1. breaking of the Ge–Cl bond in Ge(OH)3-Cl by aqueous HF2⁻, 3 extra explicit H2O, [etchant] = 1 M, associative pathway: ωB97M-V/SMD//B3LYP-D4 (remark: this method missed its lab check) free energy of the pre-reaction complex with respect to the isolated reactants at 25 °C 4.7 kJ/mol, activation free energy ΔG‡ from the isolated reactants to TS1 at 25 °C (H transfer with formation of the Ge-F bond) 15.5 kJ/mol, ΔG(separated reactants → intermediate adduct) at 25 °C -9.9 kJ/mol, ΔG(isolated reactants → transition state 2) for cleavage of the Ge–Cl bond at 25 °C -0.1 kJ/mol, Gibbs free energy change from the separated reactants to the product complex at 25 °C -24.4 kJ/mol
2. Hf–N bond breaking by HF2⁻(aq) in the Hf(OH)3-NH2 cluster model of an oxidized Hf nitride surface, 3 extra explicit H2O, [etchant] = 1 M, incoming ligand coordinates to the metal first: ωB97M-V/SMD//B3LYP-D4 (remark: this method missed its lab check; includes the metal's uptake of water; the metal may hold too few waters) free energy of the pre-reaction complex with respect to the isolated reactants at 25 °C -122.8 kJ/mol, relative Gibbs energy of TS1 (Hf-F formation, 25 °C, separated reactants taken as zero) -89.9 kJ/mol, Gibbs energy change at 25 °C from the separated reactants to the first intermediate (bond uncleaved, metal bearing a new group other than water) -163.1 kJ/mol, Gibbs energy of the Hf–F bond-forming transition state (TS2) at 25 °C measured from the reactants at infinite separation -115.2 kJ/mol, ΔG(IM2) relative to isolated reactants (bond unbroken, new metal-bound group other than H₂O, T = 25 °C) -194.1 kJ/mol, Gibbs free energy of TS3 (Hf-N bond cleavage) relative to the separated reactants at 25 °C -141.1 kJ/mol
3. the aqueous cleavage of the Si-Si bond of SiH(OSiH3)(SiH3)-SiH3 (a cluster model of silicon's native oxide) by HF, 3 further explicit waters, etchant at 1 mol/L, associative path: LC-ωPBE-D3(BJ)/SMD//B3LYP-D4 (remark: this method missed its lab check) free energy of the pre-reaction complex with respect to the isolated reactants at 25 °C 31.2 kJ/mol, ΔG_TS1 vs. isolated reactants (Si–F bond making plus 2 H transfers, T = 25 °C) 52.2 kJ/mol, ΔG(separated reactants → intermediate adduct) at 25 °C 44.2 kJ/mol, Gibbs free energy of TS2 (Si–Si cleavage with 2 H transfers) relative to the separated reactants at 25 °C 100.1 kJ/mol, Gibbs free energy change from the separated reactants to the product complex at 25 °C -66.9 kJ/mol
4. neutral Si–O bond hydrolysis in Si(OSiH3)(OH)2–OSiH3 (SiO2 cluster model) in water, 3 additional explicit water molecules, pure water, associative mechanism: PBE0-D3(BJ)/SMD//B3LYP-D4 (remark: this method missed its lab check) free energy of the pre-reaction complex with respect to the isolated reactants at 25 °C 7.1 kJ/mol, Gibbs free energy at 25 °C of adduct intermediate Int1 referenced to the infinitely separated reactants 56.0 kJ/mol, G(INT2, adduct) − G(separated reactants) at 25 °C 86.1 kJ/mol, ΔG(INT3, adduct) vs. separated reactants at 25 °C 79.5 kJ/mol, Gibbs free energy change from the separated reactants to the product complex at 25 °C 20.4 kJ/mol
5. Si–N bond cleavage by aqueous OH⁻ in the silicon nitride cluster model SiF3-N(SiH3)2, 3 extra explicit H2O, [etchant] = 1 M, associative pathway: PBE0-D3(BJ)/SMD//B3LYP-D4 (remark: this method missed its lab check) free energy of the pre-reaction complex with respect to the isolated reactants at 25 °C 35.0 kJ/mol, Gibbs free energy at 25 °C of adduct intermediate Int1 referenced to the infinitely separated reactants -72.0 kJ/mol, Gibbs energy of the Si–O bond-forming transition state (TS2) at 25 °C measured from the reactants at infinite separation -24.6 kJ/mol, G(INT2, adduct) − G(separated reactants) at 25 °C -28.5 kJ/mol, ΔG‡(TS3) relative to separated reactants (Si–N scission + 2 H transfers, 25 °C) 10.2 kJ/mol, Gibbs free energy change from the separated reactants to the product complex at 25 °C -87.0 kJ/mol
6. aqueous cleavage of the Si-F bond of Si(OSiH3)3-F (a cluster model of fluorinated SiO2) by water (helped by NH4⁺), 3 extra explicit H2O, [etchant] = 1 M, associative pathway: r2SCAN-D4/SMD//B3LYP-D4 (remark: this method missed its lab check) free energy of the pre-reaction complex with respect to the isolated reactants at 25 °C 34.8 kJ/mol, relative Gibbs energy of TS1 (Si-O formation, 25 °C, separated reactants taken as zero) 56.5 kJ/mol, Gibbs free energy at 25 °C of adduct intermediate Int1 referenced to the infinitely separated reactants 42.4 kJ/mol, G(INT2, adduct) − G(separated reactants) at 25 °C 57.9 kJ/mol, Gibbs free energy of TS3 (Si-F bond cleavage) relative to the separated reactants at 25 °C 73.9 kJ/mol, Gibbs free energy change from the separated reactants to the product complex at 25 °C 36.3 kJ/mol
7. Ge-Ge bond breaking by H3PO4 in aqueous germanium etching (cluster model Ge(GeH3)(OH)2-GeH3), 3 extra explicit H2O, [etchant] = 1 M, associative pathway: PBE0-D3(BJ)/SMD//B3LYP-D4 (remark: this method missed its lab check) free energy of the pre-reaction complex with respect to the isolated reactants at 25 °C 0.4 kJ/mol, activation free energy ΔG‡ from the isolated reactants to TS1 at 25 °C (H transfer with formation of the Ge-O bond) 118.3 kJ/mol, Gibbs free energy at 25 °C of adduct intermediate Int1 referenced to the infinitely separated reactants 93.8 kJ/mol, ΔG‡ of TS2 (Ge–Ge scission, 25 °C) measured from the separated reactants 133.8 kJ/mol, relative Gibbs energy ΔG of INT2 (bond cleaved, incoming group bound to the central atom, 25 °C, separated reactants as zero) 115.6 kJ/mol, Gibbs free energy change from the separated reactants to the product complex at 25 °C 4.5 kJ/mol
8. Si–N bond cleavage by aqueous OH⁻ in the silicon nitride cluster model Si(OH)3-NH2, 3 extra explicit H2O, [etchant] = 1 M, associative pathway: DLPNO-CCSD(T)/CBS//B3LYP-D4 plus ωB97M-V/SMD solvation (remark: this method missed its lab check) free energy of the pre-reaction complex with respect to the isolated reactants at 25 °C -4.3 kJ/mol, relative Gibbs energy of TS1 (Si-O formation, 25 °C, separated reactants taken as zero) 44.3 kJ/mol, Gibbs free energy at 25 °C of adduct intermediate Int1 referenced to the infinitely separated reactants 16.2 kJ/mol, relative Gibbs energy of TS2 (hydrogen transfer, 25 °C, separated reactants as zero) 32.3 kJ/mol, G(INT2, adduct) − G(separated reactants) at 25 °C 5.5 kJ/mol, ΔG(TS3, H transfer) vs. separated reactants at 25 °C 11.5 kJ/mol
9. aqueous Si(NH2)3-CH2SiH3 + OH⁻ reaction (Si–C cleavage, SiCN cluster model), 3 extra explicit H2O, [etchant] = 1 M, associative pathway: r2SCAN-D4/SMD//B3LYP-D4 (remark: this method missed its lab check) free energy of the pre-reaction complex with respect to the isolated reactants at 25 °C 22.2 kJ/mol, relative Gibbs energy of TS1 (Si-O formation, 25 °C, separated reactants taken as zero) 64.0 kJ/mol, ΔG(separated reactants → intermediate adduct) at 25 °C 42.7 kJ/mol, Gibbs free energy change ΔG on going from the separated reactants to the second TS (Si–C scission and hydrogen transfer) at 25 °C 98.6 kJ/mol, Gibbs free energy change from the separated reactants to the product complex at 25 °C -83.4 kJ/mol
10. aqueous Si-O scission with F⁻ as the etching species (SiF3-OSi(OH)3 cluster for SiO2), 3 extra explicit H2O, [etchant] = 1 M, associative pathway: PBE0-D3(BJ)/SMD//B3LYP-D4 (remark: this method missed its lab check) free energy of the pre-reaction complex with respect to the isolated reactants at 25 °C 12.8 kJ/mol, Gibbs free energy at 25 °C of adduct intermediate Int1 referenced to the infinitely separated reactants -38.9 kJ/mol, Gibbs energy of the Si–O bond-forming transition state (TS2) at 25 °C measured from the reactants at infinite separation -7.4 kJ/mol, G(INT2, adduct) − G(separated reactants) at 25 °C -23.0 kJ/mol, TS3 Gibbs energy vs. free reactants (3 H transfers, 25 °C) 4.0 kJ/mol, ΔG(INT3, adduct) vs. separated reactants at 25 °C -4.4 kJ/mol
11. Si–O bond cleavage in Si(OH)2F-OSi(OH)3 (SiO2 cluster model) by OH⁻ and N(CH3)4⁺ in aqueous solution, 3 extra explicit H2O, [preassociated etchant] = 1 M, associative mechanism: r2SCAN-D4/SMD//B3LYP-D4 (remark: this method missed its lab check) free energy of the pre-reaction complex with respect to the isolated reactants at 25 °C -53.4 kJ/mol, activation free energy ΔG‡ from the isolated reactants to TS1 at 25 °C (H transfer with formation of the Si-O bond) -15.9 kJ/mol, ΔG(separated reactants → intermediate adduct) at 25 °C -42.8 kJ/mol, ΔG(isolated reactants → transition state 2) for cleavage of the Si–O bond at 25 °C -7.1 kJ/mol, Gibbs free energy change from the separated reactants to the product complex at 25 °C -39.5 kJ/mol
12. rupture of the Si–N linkage of the SiF2-NH moiety in a ring-shaped silicon nitride model cluster, SiF2NH(SiH2NH)2, by the OH⁻ ion in water, 3 extra explicit H2O, [etchant] = 1 M, associative pathway: PBE0-D3(BJ)/SMD//B3LYP-D4 (remark: this method missed its lab check) free energy of the pre-reaction complex with respect to the isolated reactants at 25 °C 25.4 kJ/mol, relative Gibbs energy of TS1 (Si-O formation, 25 °C, separated reactants taken as zero) 59.0 kJ/mol, Gibbs free energy at 25 °C of adduct intermediate Int1 referenced to the infinitely separated reactants -18.7 kJ/mol, relative Gibbs energy of TS2 (hydrogen transfer, 25 °C, separated reactants as zero) 10.6 kJ/mol, G(INT2, adduct) − G(separated reactants) at 25 °C 8.7 kJ/mol, Gibbs free energy change from the separated reactants to the product complex at 25 °C -67.4 kJ/mol
13. the aqueous cleavage of the Ge-H bond of Ge(GeH3)2(SiH3)-H (a cluster model of SiGe) by F⁻, 3 further explicit waters, etchant at 1 mol/L, direct path with no adduct: r2SCAN-D4/SMD//B3LYP-D4 (remark: this method missed its lab check) free energy of the pre-reaction complex with respect to the isolated reactants at 25 °C 33.3 kJ/mol, activation free energy ΔG‡ for Ge–H scission with Ge–F bond formation and H transfer at 25 °C (referenced to infinitely separated reactants) 157.2 kJ/mol, Gibbs free energy change from the separated reactants to the product complex at 25 °C 66.9 kJ/mol
14. H3O⁺-assisted B–O bond scission by aqueous HF in the B(OH)2–OSi(OH)3 cluster model of borosilicate glass, 3 extra explicit H2O, [preassociated etchant] = 1 M, associative mechanism: r2SCAN-D4/SMD//B3LYP-D4 (remark: this method missed its lab check) free energy of the pre-reaction complex with respect to the isolated reactants at 25 °C 19.2 kJ/mol, activation free energy ΔG‡ from the isolated reactants to TS1 at 25 °C (H transfer with formation of the B-F bond) 42.7 kJ/mol, Gibbs free energy at 25 °C of adduct intermediate Int1 referenced to the infinitely separated reactants 10.3 kJ/mol, G(INT2, adduct) − G(separated reactants) at 25 °C 2.9 kJ/mol, ΔG‡(TS3) relative to separated reactants (B–O scission + 2 H transfers, 25 °C) 43.2 kJ/mol, Gibbs free energy change from the separated reactants to the product complex at 25 °C 24.4 kJ/mol
15. cleavage of the Si-N bond in Si(NH2)2F-NHSiH3 (a Si3N4 model cluster) by aqueous F⁻, 1 further explicit water, etchant at 1 mol/L, associative path: ωB97M-V/SMD//B3LYP-D4 (remark: this method missed its lab check; with so few waters the separated reactants lie too high, so the etchant seems too reactive) free energy of the pre-reaction complex with respect to the isolated reactants at 25 °C 12.3 kJ/mol, relative Gibbs energy of TS1 (Si-F formation, 25 °C, separated reactants taken as zero) 24.3 kJ/mol, ΔG(separated reactants → intermediate adduct) at 25 °C -26.1 kJ/mol, ΔG(TS2, Si–N cleavage + H transfer) vs. separated reactants at 25 °C 59.8 kJ/mol, Gibbs free energy change from the separated reactants to the product complex at 25 °C -43.7 kJ/mol
16. the aqueous oxidation of the Si-H bond of Si(SiH3)(CH3)(OH)-H (a cluster model of silicon with carbon) by H2O2, 3 further explicit waters, etchant at 1 mol/L, multistep oxidation: PBE0-D3(BJ)/SMD//B3LYP-D4 (remark: this method missed its lab check) free energy of the pre-reaction complex with respect to the isolated reactants at 25 °C 19.6 kJ/mol, ΔG(separated reactants → intermediate adduct) at 25 °C 89.4 kJ/mol, G_rel of TS2 (H–O formation + Si–H scission + O–O scission + H transfer, 25 °C, zero at isolated reactants) 104.8 kJ/mol, Gibbs free energy change from the separated reactants to the product complex at 25 °C -425.5 kJ/mol
17. Si–H bond-breaking reaction of the model silicon cluster SiH(SiH3)2-H with OH⁻ in water, 4 extra explicit H2O, [etchant] = 1 M, associative pathway: r2SCAN-D4/SMD//B3LYP-D4 (remark: this method missed its lab check) free energy of the pre-reaction complex with respect to the isolated reactants at 25 °C 28.7 kJ/mol, relative Gibbs energy of TS1 (Si-O formation, 25 °C, separated reactants taken as zero) 47.6 kJ/mol, Gibbs free energy at 25 °C of adduct intermediate Int1 referenced to the infinitely separated reactants 40.8 kJ/mol, ΔG(isolated reactants → transition state 2) for cleavage of the Si–H bond at 25 °C 65.0 kJ/mol, relative Gibbs energy ΔG of INT2 (bond cleaved, incoming group bound to the central atom, 25 °C, separated reactants as zero) 50.4 kJ/mol, Gibbs free energy change from the separated reactants to the product complex at 25 °C -59.2 kJ/mol
18. aqueous GeF3-SnH3 + OH⁻ reaction (Ge–Sn cleavage, GeSn cluster model), 3 extra explicit H2O, [etchant] = 1 M, associative pathway: PBE0-D3(BJ)/SMD//B3LYP-D4 (remark: this method missed its lab check) free energy of the pre-reaction complex with respect to the isolated reactants at 25 °C 36.2 kJ/mol, Gibbs free energy at 25 °C of adduct intermediate Int1 referenced to the infinitely separated reactants -46.9 kJ/mol, Gibbs energy of the second transition state relative to the separated reactants (Ge-O forms and Ge-Sn breaks, 25 °C) 53.4 kJ/mol, relative Gibbs energy ΔG of INT2 (bond cleaved, incoming group bound to the central atom, 25 °C, separated reactants as zero) 37.8 kJ/mol, ΔG(TS3, H transfer) vs. separated reactants at 25 °C 41.3 kJ/mol, relative Gibbs energy of IM3 at 25 °C (bond broken, new group bound to the center, separated reactants = 0) 41.2 kJ/mol
19. the aqueous cleavage of the Si-O bond of Si(CH3)3-OSi(OH)3 (a cluster model of a silylated oxide or low-k film) by HF2⁻, 3 further explicit waters, etchant at 1 mol/L, associative path: LC-ωPBE-D3(BJ)/SMD//B3LYP-D4 (remark: this method missed its lab check) free energy of the pre-reaction complex with respect to the isolated reactants at 25 °C 12.1 kJ/mol, ΔG(separated reactants → intermediate adduct) at 25 °C 94.3 kJ/mol, Gibbs free energy change from the separated reactants to the product complex at 25 °C 23.5 kJ/mol
20. aqueous cleavage of the Si-O bond of Si(CH2SiH3)(OH)2-OSiH3 (a cluster model of a low-k film or a silane's monolayer) by HF, 3 extra explicit H2O, [etchant] = 1 M, associative pathway: r2SCAN-D4/SMD//B3LYP-D4 (remark: this method missed its lab check) free energy of the pre-reaction complex with respect to the isolated reactants at 25 °C 11.2 kJ/mol, ΔG_TS1 vs. isolated reactants (Si–F bond making plus 2 H transfers, T = 25 °C) 51.3 kJ/mol, Gibbs free energy at 25 °C of adduct intermediate Int1 referenced to the infinitely separated reactants 52.2 kJ/mol, G(INT2, adduct) − G(separated reactants) at 25 °C 44.5 kJ/mol, Gibbs free energy change from the separated reactants to the product complex at 25 °C 9.6 kJ/mol
21. the aqueous cleavage of the Ge-Si bond of GeH(SiH3)2-SiH3 (a cluster model of SiGe) by HF, 3 further explicit waters, etchant at 1 mol/L, direct path with no adduct: PBE0-D3(BJ)/SMD//B3LYP-D4 (remark: this method missed its lab check) free energy of the pre-reaction complex with respect to the isolated reactants at 25 °C 32.4 kJ/mol, transition-state free energy at 25 °C for germanium–fluorine bond formation, germanium–silicon bond cleavage and 4 hydrogen transfers, referenced to infinitely separated reactants 185.9 kJ/mol, Gibbs free energy change from the separated reactants to the product complex at 25 °C 49.9 kJ/mol
22. the aqueous cleavage of the Si-Si bond of Si(BH3⁻)(SiH3)(OH)-SiH3 (a cluster model of silicon with boron) by HF2⁻, 3 further explicit waters, etchant at 1 mol/L, direct path with no adduct: r2SCAN-D4/SMD//B3LYP-D4 (remark: this method missed its lab check; continuum solvation is poor at so high a charge) free energy of the pre-reaction complex with respect to the isolated reactants at 25 °C 17.6 kJ/mol, free energy of activation for step 1 (Si-Si bond rupture with Si-F bond formation) relative to the separate reactants at 25 °C 88.4 kJ/mol, Gibbs energy with respect to the infinitely separated reactants of the intermediate with the bond cleaved and a new group attached to the centre at 25 °C 57.0 kJ/mol, Gibbs free energy change from the isolated reactants to the second transition state (involving 3 H transfers) at 25 °C 50.0 kJ/mol, Gibbs free energy change from the separated reactants to the product complex at 25 °C -66.9 kJ/mol
23. the aqueous cleavage of the Ti-N bond of Ti(OOH)(OH)2-NHTi(OH)3 (a cluster model of titanium nitride in peroxide) by HO2⁻ (keeping its O-O bond), 3 further explicit waters, etchant at 1 mol/L, a path on which the metal first binds the new group: PBE0-D3(BJ)/SMD//B3LYP-D4 (remark: this method missed its lab check; includes the metal's uptake of water; the metal may hold too few waters; forms with a further bridge, which can be much lower, were left out) free energy of the pre-reaction complex with respect to the isolated reactants at 25 °C -42.6 kJ/mol, Gibbs energy change at 25 °C from the separated reactants to the first intermediate (bond uncleaved, metal bearing a new group other than water) -29.8 kJ/mol, Gibbs free energy change from the isolated reactants to the second transition state (involving 2 H transfers) at 25 °C -2.8 kJ/mol, ΔG(IM2) relative to isolated reactants (bond unbroken, new metal-bound group other than H₂O, T = 25 °C) -49.6 kJ/mol, G_rel of TS3 (Ti–O formation + H transfer, 25 °C, zero at isolated reactants) -42.4 kJ/mol, ΔG(separated reactants → Int3, 25 °C) with the bond unbroken and a new metal-bound group other than H₂O -65.7 kJ/mol
24. In–As bond cleavage in In(OH)2(H2O)-AsH2 (a cluster model of InAs) by HF in aqueous solution, 3 extra explicit H2O, [etchant] = 1 M, incoming ligand coordinates to the metal first: r2SCAN-D4/SMD//B3LYP-D4 (remark: this method missed its lab check; includes the metal's uptake of water; the metal may hold too few waters) free energy of the pre-reaction complex with respect to the isolated reactants at 25 °C -31.1 kJ/mol, Gibbs energy change at 25 °C from the separated reactants to the first intermediate (bond uncleaved, metal bearing a new group other than water) -12.9 kJ/mol, Gibbs free energy change from the isolated reactants to the second transition state (involving 3 H transfers) at 25 °C 46.2 kJ/mol, ΔG(IM2) relative to isolated reactants (bond unbroken, new metal-bound group other than H₂O, T = 25 °C) 10.2 kJ/mol, Gibbs free energy of TS3 (In-As bond cleavage) relative to the separated reactants at 25 °C 30.1 kJ/mol, Gibbs free energy change from the separated reactants to the product complex at 25 °C 13.7 kJ/mol